DFT results

Crystal, Case, Method, Remark, Result
SiBrI_ads → SiI_ads + Br_ads on silicon-terminated TaSi2(10-12), -, harmonic transition-state theory on rev-vdW-DF2, this method missed its lab check on barriers, log10 of the forward rate constant in s⁻¹ at 200 °C 10.6; log10 of the forward rate constant in s⁻¹ at 300 °C 10.9; log10 of the forward rate constant in s⁻¹ at 400 °C 11.2; log10 of the reverse reaction rate per site in s⁻¹ at unit coverages and 300 °C 4.1
(CH3)3CN(a) → CH3C(CH2)(CH3)N(a) + H(a) on the Mo(111) facet, -, harmonic transition-state theory on rev-vdW-DF2, this method missed its lab check on barriers, log10 of the forward rate constant in s⁻¹ at 200 °C 7.3; log10 of the forward rate constant in s⁻¹ at 300 °C 8.2; log10 of the forward rate constant in s⁻¹ at 400 °C 8.8; log10 of the reverse reaction rate per site in s⁻¹ at unit coverages and 300 °C 5.3
CH3N(CH)CH3(ads) → CH3N(C)CH3(ads) + H(ads) on CoAl(110) with mixed Al/Co termination, -, harmonic transition-state theory on RPBE//rev-vdW-DF2, the saddle is mainly another motion than the bond's breaking, log10 of the forward rate constant in s⁻¹ at 200 °C 11.6; log10 of the forward rate constant in s⁻¹ at 300 °C 11.9; log10 of the forward rate constant in s⁻¹ at 400 °C 12.1; log10 of the reverse reaction rate per site in s⁻¹ at unit coverages and 300 °C -1.8
the reaction SiCl2I* → SiClI* + Cl* on Si-terminated HfSi(210) (axes b < c < a), -, harmonic transition-state theory on rev-vdW-DF2, this method missed its lab check on barriers, log10 of the forward rate constant in s⁻¹ at 200 °C 11.7; log10 of the forward rate constant in s⁻¹ at 300 °C 11.9; log10 of the forward rate constant in s⁻¹ at 400 °C 12.0; log10 of the reverse reaction rate per site in s⁻¹ at unit coverages and 300 °C 8.1
"loss of chlorine to the surface, cyclo[CH(SiCl3)CHCHCHCH]* → cyclo[CH(SiCl2)CHCHCHCH]* + Cl*, on Ni-terminated δ-Ni2Si(100) (axes b < a < c)", -, harmonic transition-state theory on optB88-vdW//rev-vdW-DF2, "the same calculation in rev-vdW-DF2 missed its lab check on barriers; the barrier may be too low, as DFT didn't follow the whole path", log10 of the forward rate constant in s⁻¹ at 200 °C -0.3; log10 of the forward rate constant in s⁻¹ at 300 °C 2.0; log10 of the forward rate constant in s⁻¹ at 400 °C 3.7; log10 of the reverse reaction rate per site in s⁻¹ at unit coverages and 300 °C -7.0; log10 of the reaction probability per incident gas molecule at 300 °C 0.0
the reaction Ti(CH3)2Cp2* → Ti(cyclo[CCHCHCHCH])(CH3)2(Cp)* + H* on Si-terminated C54-TiSi2(111), -, harmonic transition-state theory on optB88-vdW//rev-vdW-DF2, the same calculation in rev-vdW-DF2 missed its lab check on barriers, log10 of the forward rate constant in s⁻¹ at 200 °C 0.4; log10 of the forward rate constant in s⁻¹ at 300 °C 2.3; log10 of the forward rate constant in s⁻¹ at 400 °C 3.6; log10 of the reverse reaction rate per site in s⁻¹ at unit coverages and 300 °C 0.1; log10 of the reaction probability per incident gas molecule at 300 °C -8.4
surface reaction CuCl* + Si* = Cu* + SiCl* on the (111) facet of Cu, -, harmonic transition-state theory on rev-vdW-DF2, "this method missed its lab check on barriers; the saddle is only one stage's, and another may be higher; a lower minimum lies just before the saddle; DFT didn't follow the whole path", "log10 of the forward rate coefficient in s⁻¹ per surface site at 200 °C, for unit coverages of the reactants 13.0; log10 of the forward rate coefficient in s⁻¹ per surface site at 300 °C, for unit coverages of the reactants 13.1; log10 of the forward rate coefficient in s⁻¹ per surface site at 400 °C, for unit coverages of the reactants 13.1"
reaction Ru(CH2CHCHCH)(PhEt)* → Ru(PhEt)* + CH2CHCHCH* on Ru(0001), PhEt: ethylbenzene, harmonic transition-state theory on rev-vdW-DF2, this method missed its lab check on barriers, log10 of the forward rate constant in s⁻¹ at 200 °C 11.2; log10 of the forward rate constant in s⁻¹ at 300 °C 11.5; log10 of the forward rate constant in s⁻¹ at 400 °C 11.7; log10 of the reverse reaction rate per site in s⁻¹ at unit coverages and 300 °C 8.5
*Al(CH3)2Cl2 → *Al(CH3)2Cl + *Cl on theta-CuAl2(001) (Al-terminated), -, harmonic transition-state theory on r2SCAN+rVV10//rev-vdW-DF2, the same calculation in rev-vdW-DF2 missed its lab check on barriers, log10 of the forward rate constant in s⁻¹ at 200 °C 11.5; log10 of the forward rate constant in s⁻¹ at 300 °C 11.7; log10 of the forward rate constant in s⁻¹ at 400 °C 11.8; log10 of the reverse reaction rate per site in s⁻¹ at unit coverages and 300 °C 11.6
W(C2H5)F2(a) → W(C2H5)F(a) + F(a) on the W(110) facet, -, harmonic transition-state theory on rev-vdW-DF2, this method missed its lab check on barriers, log10 of the forward rate constant in s⁻¹ at 200 °C 10.2; log10 of the forward rate constant in s⁻¹ at 300 °C 10.8; log10 of the forward rate constant in s⁻¹ at 400 °C 11.2; log10 of the reverse reaction rate per site in s⁻¹ at unit coverages and 300 °C 9.3
step NH3* + Cl* → NH2* + HCl* on Al3Ti(110) with Al termination, -, harmonic transition-state theory on RPBE//rev-vdW-DF2, a lower minimum lies just before the saddle, "log10 of the forward rate coefficient in s⁻¹ per surface site at 200 °C, for unit coverages of the reactants -1.6; log10 of the forward rate coefficient in s⁻¹ per surface site at 300 °C, for unit coverages of the reactants 0.8; log10 of the forward rate coefficient in s⁻¹ per surface site at 400 °C, for unit coverages of the reactants 2.4"
the reaction CHCHC* → CCHC* + H* on Ni(111), -, harmonic transition-state theory on optB88-vdW//rev-vdW-DF2, the same calculation in rev-vdW-DF2 missed its lab check on barriers, log10 of the forward rate constant in s⁻¹ at 200 °C 5.3; log10 of the forward rate constant in s⁻¹ at 300 °C 6.7; log10 of the forward rate constant in s⁻¹ at 400 °C 7.7; log10 of the reverse reaction rate per site in s⁻¹ at unit coverages and 300 °C 7.8
*Mo(NH)Cl4 → *MoCl4 + *NH on β-Mo2N(001) (Mo/N-terminated), -, harmonic transition-state theory on RPBE//rev-vdW-DF2, -, log10 of the forward rate constant in s⁻¹ at 200 °C -1.7; log10 of the forward rate constant in s⁻¹ at 300 °C 0.9; log10 of the forward rate constant in s⁻¹ at 400 °C 2.8; log10 of the reverse reaction rate per site in s⁻¹ at unit coverages and 300 °C -1.9
CH3CCH_ads → CH3CC_ads + H_ads on silicon-terminated CoSi2(111), -, harmonic transition-state theory on RPBE//rev-vdW-DF2, a much lower path may exist, log10 of the forward rate constant in s⁻¹ at 200 °C -2.5; log10 of the forward rate constant in s⁻¹ at 300 °C 0.3; log10 of the forward rate constant in s⁻¹ at 400 °C 2.3; log10 of the reverse reaction rate per site in s⁻¹ at unit coverages and 300 °C 5.5; log10 of the reaction probability per incident gas molecule at 300 °C -5.0
reaction MoCl2* + H* → MoCl* + HCl* on Mo/Si-terminated tetragonal MoSi2(110), -, harmonic transition-state theory on r2SCAN+rVV10//rev-vdW-DF2, the same calculation in rev-vdW-DF2 missed its lab check on barriers, "log10 of the forward rate coefficient in s⁻¹ per surface site at 200 °C, for unit coverages of the reactants -8.7; log10 of the forward rate coefficient in s⁻¹ per surface site at 300 °C, for unit coverages of the reactants -4.8; log10 of the forward rate coefficient in s⁻¹ per surface site at 400 °C, for unit coverages of the reactants -2.1; log10 of the reverse reaction rate per site in s⁻¹ at unit coverages and 300 °C 12.8"
"CH2* ⟶ CH* + H* at the Si-terminated (011) facet of RhSi (MnP structure type, lattice constants b < a < c)", -, harmonic transition-state theory on optB88-vdW//rev-vdW-DF2, the same calculation in rev-vdW-DF2 missed its lab check on barriers, log10 of the forward rate constant in s⁻¹ at 200 °C -0.8; log10 of the forward rate constant in s⁻¹ at 300 °C 1.7; log10 of the forward rate constant in s⁻¹ at 400 °C 3.4; log10 of the reverse reaction rate per site in s⁻¹ at unit coverages and 300 °C 7.8